First-principles data

Calculations on Sc2Co (space group No. 140) with r2SCAN yield a theoretical density of 4.40 g cm⁻³, an energy relative to the most stable decomposition products of 63 meV per atom and an electronic density of states at the Fermi level N(EF) of 0.97 per eV per atom.
With HSE06, we obtain for Cs3Na2SnAs3 (space group No. 189) a calculated smallest direct band-gap energy Eg,dir of 1.54 eV and a calculated band gap with SOC of 1.29 eV.
With HSE06, we obtain for CaMgZr2N4 (space group No. 10) a calculated energy gap of 1.64 eV.
With r2SCAN+rVV10, we obtain for cubic CaF2 an E_form of -4.29 eV atom⁻¹. Experiment gives it a formation enthalpy of -1219.6 kJ/mol, or -4.2134 eV/atom (fluorite, 298.15 K).
With r2SCAN, we obtain for Rb2Mg4P3 (space group No. 164) a maximum zone-center phonon frequency without the nonanalytic correction of 376 cm^-1, a frequency of the lowest-lying optical mode of 38 cm^-1 and a vibrational frequency of rubidium moving in phase with its own copies of 59 cm^-1.
With r2SCAN, we obtain for SmThB4C4 (space group No. 83) a theoretical density of 7.18 g cm⁻³, an energy relative to the most stable decomposition products of 15 meV per atom and an electronic density of states at the Fermi level N(EF) of 0.24 per eV per atom.
With PET-OMat, quasi-harmonic to first order (on a structure that the potential relaxed and DFT didn't), we obtain for Li3NiUO5 (space group No. 8) a direction-averaged linear CTE at 300 K (MLIP) of 12.8 ppm/K, an average coefficient of linear thermal expansion between 300 and 1000 K from a machine-learned interatomic potential of 14.4 ppm/K and a Grüneisen parameter γ at 300 K (MLIP) of 1.13.
Calculations on Th2AsO5F (space group No. 2) with r2SCAN+D4 yield a theoretical density of 7.45 g cm⁻³ and an energy relative to the most stable decomposition products of 34 meV per atom.
Calculations on BaCaSiO4 (space group No. 156) with r2SCAN yield an optical dielectric constant of 3.22, a lowest optical phonon frequency at Γ of -177 cm^-1 and a highest zone-centre vibrational frequency including the LO shift of 1074 cm^-1.
Calculations on LiAgO2 (space group No. 62) with r2SCAN+rVV10 yield an E_form of -0.84 eV atom⁻¹.
With r2SCAN, we obtain for YCuSi (space group No. 194) a spectral bandwidth of optical hyperbolicity of 0.17 eV, a chroma √(a*² + b*²) of 24, a lightness index L* of 74, a CIE a* of 9, a b* value of 22 and a minimum ħω_p over polarizations of 2.14 eV.
With r2SCAN, we obtain for SrTc2Si2 (space group No. 139) a cell volume per atom of 18.6 Å3/atom.